DFT results

cubic AgSe (110) surface in #216, t_film = 8.3 Å | DFT (PBEsol) | density of states within about 0.2 eV of the Fermi level: 0.895 states/eV per atom
PtPdGeSi in Pmn21, (100) surface, 5.4 Å film | WC | density of states within about 0.2 eV of the Fermi level: 0.494 states/eV per atom
NbPt2 in Immm, (010) surface, 5.9 Å film | DFT (PBE) | density of states within about 0.2 eV of the Fermi level: 1.121 states/eV per atom
hexagonal close-packed Mg (0001) surface, t_film = 12.8 Å | rSCAN (remark: doubtful: the k-mesh, or the interpolation on it, may be too coarse) | density of states within about 0.2 eV of the Fermi level: 0.433 states/eV per atom
trigonal Co2NiSi6 in #164 | DFT (PBEsol) | density of states within about 0.2 eV of the Fermi level: 0.218 states/eV per atom
trigonal CNNb2 (11-20) surface in #156, t_film = 9.8 Å | r2SCAN meta-GGA | density of states within about 0.2 eV of the Fermi level: 0.510 states/eV per atom
FeSi-type AlPt (001) surface, t_film = 4.9 Å | DFT (PBEsol) (remark: doubtful) | density of states within about 0.2 eV of the Fermi level: 0.390 states/eV per atom
delta-Al3Ni2 (0001) surface, t_film = 4.9 Å | DFT (PBE) (remark: doubtful) | density of states within about 0.2 eV of the Fermi level: 0.400 states/eV per atom
monoclinic PdSi2Ti (010) surface in #11, t_film = 5.3 Å | DFT (PBEsol) | density of states within about 0.2 eV of the Fermi level: 0.625 states/eV per atom
L12 MnNi3 (111) surface, t_film = 8.1 Å | DFT (PBE) | density of states within about 0.2 eV of the Fermi level: 1.124 states/eV per atom | spin polarisation near the Fermi level: -17.47 % | largest spin moment on one atom: 3.534 μB
B4Fe2Mo, (001)-oriented film, roughly 12 Å in thickness, outermost Fe sites occupied by Os | DFT (PBEsol) | density of states within about 0.2 eV of the Fermi level: 0.476 states/eV per atom | spin polarisation near the Fermi level: -34.60 % | largest spin moment on one atom: 0.556 μB
ZnAl2 in P-3m1, (10-10) surface, 14.5 Å film | DFT (PBE) | density of states within about 0.2 eV of the Fermi level: 0.343 states/eV per atom
GeSi4C in Cm, (010) surface, 5.4 Å film | DFT (PBEsol) | density of states within about 0.2 eV of the Fermi level: 0.258 states/eV per atom
rhombohedral C2CrTi (10-10) surface in #166, t_film = 5.1 Å | DFT (PBE) (remark: doubtful) | density of states within about 0.2 eV of the Fermi level: 0.694 states/eV per atom
EuGe2-type CaSi2 (11-20) surface, t_film = 5.8 Å | DFT (PBE) | density of states within about 0.2 eV of the Fermi level: 0.503 states/eV per atom
orthorhombic NbP3Ta2 (010) surface in #38, t_film = 6.6 Å | r2SCAN meta-GGA (remark: doubtful: the cells may differ in a second way, such as a distortion that only some of them made, so their differences needn't come from the stated change) | density of states within about 0.2 eV of the Fermi level: 0.513 states/eV per atom
trigonal CCrHf2N2 (11-20) surface in #156, t_film = 7.9 Å | DFT (PBEsol) | density of states within about 0.2 eV of the Fermi level: 0.333 states/eV per atom | spin polarisation near the Fermi level: -7.10 % | largest spin moment on one atom: 1.520 μB
trigonal CdGeI6 in #149 | PBE+D3 (remark: doubtful) | density of states within about 0.2 eV of the Fermi level: 0.446 states/eV per atom
CoAl in R-3m, (10-10) surface, 5.4 Å film | DFT (PBEsol) | density of states within about 0.2 eV of the Fermi level: 0.910 states/eV per atom | spin polarisation near the Fermi level: -27.79 % | largest spin moment on one atom: 1.361 μB
orthorhombic PtSi (010) surface, t_film = 9.1 Å | DFT (PBEsol) | density of states within about 0.2 eV of the Fermi level: 0.372 states/eV per atom
orthorhombic Si2TiV (100) surface in #71, t_film = 5.1 Å | r2SCAN meta-GGA | density of states within about 0.2 eV of the Fermi level: 0.686 states/eV per atom
Ru2Al3 in I4/mmm, (001) surface, 14.3 Å film | DFT (PBEsol) (remark: doubtful) | density of states within about 0.2 eV of the Fermi level: 0.204 states/eV per atom
tetragonal Bi2O2Te in #139 | DFT (PBE) | density of states within about 0.2 eV of the Fermi level: 0.048 states/eV per atom
orthorhombic Cs2Rb (010) surface in #69, t_film = 18.9 Å | DFT (PBEsol) | density of states within about 0.2 eV of the Fermi level: 1.128 states/eV per atom
trigonal Al6CuPt2 in #164 | DFT (PBEsol) | density of states within about 0.2 eV of the Fermi level: 0.345 states/eV per atom
tetragonal CaFe2P2 (100) surface in #139, t_film = 3.8 Å | DFT-LDA | density of states within about 0.2 eV of the Fermi level: 1.224 states/eV per atom | spin polarisation near the Fermi level: -36.40 % | largest spin moment on one atom: 1.300 μB
orthorhombic GeNiPdSi (010) surface in #26, t_film = 17.7 Å | DFT (PBE) | density of states within about 0.2 eV of the Fermi level: 0.375 states/eV per atom
B2 CoFe in Pm-3m, (110) surface, 9.9 Å film | DFT (PBEsol) | density of states within about 0.2 eV of the Fermi level: 0.649 states/eV per atom | spin polarisation near the Fermi level: -53.94 % | largest spin moment on one atom: 2.834 μB
monoclinic NiPdSi2 (100) surface in #4, t_film = 13.5 Å | DFT (PBEsol) | density of states within about 0.2 eV of the Fermi level: 0.393 states/eV per atom
CoRuSi2, (001)-oriented film, roughly 9 Å in thickness, outermost Ru sites occupied by Ir | DFT (PBE) | density of states within about 0.2 eV of the Fermi level: 0.575 states/eV per atom
rhombohedral Fe6Ge4Li (0001) surface in #166, t_film = 19.1 Å | DFT (PBEsol) | density of states within about 0.2 eV of the Fermi level: 0.755 states/eV per atom | largest spin moment on one atom: 1.943 μB
Ni2InBi in Pmn21 | DFT (PBEsol) | density of states within about 0.2 eV of the Fermi level: 0.589 states/eV per atom